We ran ωB97M-V//r2SCAN+rVV10 on trifluoroacetylacetone (enol) adsorbed on amorphous HfO2 with 6.7 OH per nm² (coverage 0.84 per nm², reacted: split into C5H4O2F3 (on Hf) and H (on O), 1 O-H bond opened) (remark: not checked against measurements; one small patch, and a learned potential made the glass; other products may be lower) and found that its reactive adsorption energy relative to the gas-phase molecule (negative = exothermic) is -2.02 eV. When an isolated pair of neutral B and Lu atoms (lowest electronic state found, spin-unrestricted) is calculated with scalar-relativistic CCSD(T) (remark: unlike r2SCAN's), the net number of unpaired spins at a separation of 0.2 Å is 2. We ran r²SCAN on O-site B in bixbyite Sc2O3 and found that its N_unpaired (q = +5) is 0.0, its N_unpaired (q = +3) is 0.0, its N_unpaired (q = +2) is 1, its N_unpaired (q = +1) is 0.0, its N_unpaired (q = 0) is 1 and its N_unpaired (q = -1) is 0.0. We ran CCSD(T)//ωB97X-D3(BJ) on gaseous RuOBr3 (name: tribromooxoruthenium) (remark: not checked against measurements) and found that its IP_vert is 9.39 eV, its adiabatic ionisation potential (AIP) is 9.26 eV, its electron affinity (vertical) is 3.49 eV, its adiabatic EA is 3.88 eV and its VDE (anion) is 3.98 eV. When the surface reaction SiHI* → SiI* + H* on the Si-terminated PtSi(011) surface (axes b < a < c) is calculated with r2SCAN+rVV10//rev-vdW-DF2 (remark: the same calculation in rev-vdW-DF2 missed its lab check), the transition-state energy relative to the adsorbed reactant is 0.39 eV. When the reaction Si-H + HBr → Si-Br + H2 of one molecule with one Si-H bond in hydrogenated a-SiCN containing 39 atom % H (Si36N22C28H54 supercell) (at one 1.49 Å bond picked for a low product, with the attacked Si bonded to 1 H and 3 N, and the leaving H to 1 Si, with the molecule beside it, before it reacts) is calculated with r2SCAN+rVV10 (remark: the glass is a bond-switching model), the net charge on the attacked Si by Bader partitioning is 2.98 e, the QTAIM charge of the leaving H atom is -0.62 e, the net Bader charge on the reacting molecule's Br is -0.30 e and the AIM charge on the hydrogen atom being transferred is 0.23 e. We ran a collision-limit estimate on ωB97M-V//PBE0-D3(BJ) on the gas-phase reaction InH3(PH3) → InH3 + PH3 (remark: not checked against measurements) and found that its log₁₀ of the upper-bound high-pressure-limit rate coefficient in s⁻¹ at 200 °C is 11.7, its log₁₀ of the upper-bound high-pressure-limit rate coefficient in s⁻¹ at 300 °C is 12.4 and its log₁₀ of the upper-bound high-pressure-limit rate coefficient in s⁻¹ at 400 °C is 12.8. We ran PBEsol on the band of the O-H stretch of weakly hydrogen-bonded OH bonded to Si (one mode per cell) at the reacting site after the step O-H* + HfCp(NMe2)3 → O-Hf(C5H5)(NMe2)2* + HNMe2 on α-cristobalite SiO2(101) with 4.9 single silanols per nm² (1.6 nm² cell) (remark: such values missed their lab check in r2SCAN+rVV10; the product may have lower forms) and found that its ν̃_harm is 3555 cm^-1. When a Zn atom (bonded to 5 O at 1.97 to 2.20 Å) in amorphous multicomponent oxide with In, Ga and Zn cations in a mole ratio of 1:1:4 (pristine, quenched model 1) is calculated with r²SCAN (remark: such values missed their lab check; a learned potential made the glass), the ⁶⁷Zn quadrupole coupling constant (C_Q) is 6.0 MHz and the quadrupolar asymmetry is 0.16. We ran transition-state theory on HSE06-D3(BJ)//r2SCAN+rVV10 on the reaction CH3* + H* → CH4(g) (recombinative desorption) at two neighbouring rebonded atoms at a step's foot (Si-CH3 and Ge-H) on otherwise uncovered (2×1) Si(001) with SB steps in the rebonded configuration (4.73 nm² surface cell) (remark: r2SCAN+rVV10 missed its lab check on barriers; its electronic state is in doubt; the steps were kept buckled, though a level form with spins is lower in some methods) and found that its log10 of the rate coefficient for crossing the barrier, in s⁻¹, at 400 °C is -5.9, its log10 of the rate coefficient for crossing the barrier, in s⁻¹, at 600 °C is -1.5, its log10 of the rate coefficient for crossing the barrier, in s⁻¹, at 800 °C is 1.3 and its log10 of the rate coefficient for crossing the barrier, in s⁻¹, at 1000 °C is 3.2. When an inhibitor layer of 1,2-ethanedithiol (bound by ethanedithiol → C2H5S2* + ½ H2) on pristine Cu(111) (1.48 nm² supercell) is calculated with r2SCAN+rVV10 (remark: this method missed its lab check on layers' densities and losses), the reaction energy per added molecule from 4 to 4.7 per nm² is -1.18 eV, the reaction energy per added molecule from 4.7 to 5.4 per nm² is -1.12 eV, the reaction energy per added molecule from 5.4 to 6.1 per nm² is -1.55 eV and the reaction energy per added molecule from 6.1 to 6.7 per nm² is 0.83 eV. We ran HSE06 on r2SCAN geometries on an O atom (bonded to 3 In and 1 Zn; 3.02 Å from the defect) at an O vacancy holding one H (charge +1; as H on metal; the missing O was bonded to 1 In, 1 Ga and 1 Zn; nearest metals In at 2.0 Å, Zn at 2.0 Å, Ga at 3.4 Å, In at 3.6 Å and Zn at 4.1 Å) in low-density amorphous InGaZnO4 (4.75 g/cm³) (remark: such values missed their lab check; a learned potential made the glass) and found that its ¹⁷O quadrupolar coupling constant C_Q is 2.61 MHz. When the reaction O-H* + Ru(EtCp)2 → O-Ru(EtCp)* + EtCpH (Ru(EtCp)2 = bis(ethylcyclopentadienyl)ruthenium) on amorphous Al2O3 with 7.2×10¹⁴ OH/cm² (1.11 nm² supercell) is calculated with rev-vdW-DF2//r2SCAN+rVV10 (remark: not checked against measurements; one patch of a glass that a learned potential made; the slab has a lower form), the ΔEr for forming the adsorbed products from the non-interacting reactants is 0.42 eV, the reaction energy from the separated reactants to the separated products is 1.57 eV and the energy required to desorb the gaseous product is 1.15 eV. We ran CCSD(T)//ωB97X-D3(BJ) on O atom loss from gaseous CrOCl to form CrCl (remark: not checked against measurements; some of this molecule's thresholds have a large triples correction) and found that its bond dissociation energy D_0 is 5.20 eV. When Mn on Mo's site in Mo2N (I41/amd) is calculated with optB86b-vdW on r2SCAN geometries (remark: not checked against measurements; the host's order may not be its lowest; the perfect host can distort, which makes this less sure; may not be converged with the cell's size), the defect formation energy of dissolved Mn, chemical potentials fixed by bulk Mn and bulk Mo is -0.06 eV. When the SiCl2⁻ + Cl dissociation channel of electron attachment to an isolated SiCl3 molecule is calculated with B2GP-PLYP-D3(BJ)//ωB97X-D3(BJ) (remark: not checked against measurements), the 0 K thermochemical limit for the reaction is 1.67 eV.